When GaSbO4 in P3121 (on the lattice of GaAsO4) is calculated with LDA, the calculated smallest direct gap is 2.017 eV.